First-principles data

According to transition-state theory on HSE06-D3(BJ)//r²SCAN+rVV10, the reaction MoCl5 → MoCl4* + Cl* at a full inhibitor layer of pivalic acid (bound by tBuCOOH + OH* → C5H9O2* + H2O; 3.6 per nm²), less one molecule per cell, on OH-terminated amorphous Al2O3 (7.2 OH nm⁻²) (1.11 nm² cell, gas at 10 Pa) (remark: not checked against measurements; a surface atom is drawn up, over an unknown barrier; from a constrained structure, not a true saddle; in the adsorbed product the ligand only bridges to the surface; one patch of a glass that a learned potential made; other bonds change too; the constraint may raise the top; the slab has a lower form; with estimated vibrations) has a log10 of the net rate per site in s⁻¹ at 250 °C, for this reaction in the absence of competing ones of -1.5, a log10 of the net rate per site in s⁻¹ at 400 °C, for this reaction in the absence of competing ones of -1.7 and a log10 of the net rate per site in s⁻¹ at 550 °C, for this reaction in the absence of competing ones of -1.8.

According to transition-state theory on rev-vdW-DF2//r²SCAN+rVV10, the reaction MoCl5 → MoCl4* + Cl* at a full inhibitor layer of N,N-dimethylaniline (bound by PhNMe2 → C8H10N* + ½ H2; 2.0 per nm²), less one molecule per cell, on clean (110) facet of W (1.48 nm² cell, gas at 10 Pa) (remark: not checked against measurements; the product can fall back, so it assumes a further step that takes 1 s; with estimated vibrations) has a log10 of the net rate per site in s⁻¹ at 250 °C, for this reaction in the absence of competing ones of -0.9, a log10 of the net rate per site in s⁻¹ at 400 °C, for this reaction in the absence of competing ones of -0.5 and a log10 of the net rate per site in s⁻¹ at 550 °C, for this reaction in the absence of competing ones of -0.2.

At the transition-state theory on r²SCAN+rVV10 level, the reaction [C2H3O2]* + Hf(NEtMe)4 → NEtMe* + [C2H3O2]Hf(NEtMe)3* (Hf(NEtMe)4 = tetrakis(ethylmethylamido)hafnium) at a full inhibitor layer of acetic acid (bound by AcOH → C2H3O2* + ½ H2; 6.7 per nm²), less one molecule per cell, on bare Cu(111) (1.48 nm² cell, gas at 10 Pa) (remark: not checked against measurements; a product has no bond to the surface, and might desorb; an unconfirmed saddle; with estimated vibrations) shows a log10 of the net rate per site in s⁻¹ at 150 °C, for this reaction in the absence of competing ones of -13.3, a log10 of the net rate per site in s⁻¹ at 250 °C, for this reaction in the absence of competing ones of -11.6 and a log10 of the net rate per site in s⁻¹ at 350 °C, for this reaction in the absence of competing ones of -10.4.

At the transition-state theory on r²SCAN+rVV10 level, the reaction MoCp2H2 → MoH2(C5H5)* + C5H5* (MoCp2H2 = bis(cyclopentadienyl)dihydridomolybdenum) at a full inhibitor layer of butanethiol (bound by BuSH → C4H9S* + ½ H2; 5.6 per nm²) on bare TiN(100) (1.78 nm² cell, gas at 10 Pa) (remark: not checked against measurements; from a constrained structure, not a true saddle; the final products' energy is unknown; the inhibitors move aside, over an unknown barrier; the reference layer relaxed to a lower form; with estimated vibrations) shows a log10 of the net rate per site in s⁻¹ at 150 °C, for this reaction in the absence of competing ones of -91.3, a log10 of the net rate per site in s⁻¹ at 250 °C, for this reaction in the absence of competing ones of -74.0 and a log10 of the net rate per site in s⁻¹ at 350 °C, for this reaction in the absence of competing ones of -62.2.